At the r2SCAN+rVV10 level, In<sub>2</sub>PdSe<sub>6</sub>Si in P-1, triclinic shows a formation energy of -0.53 eV/atom.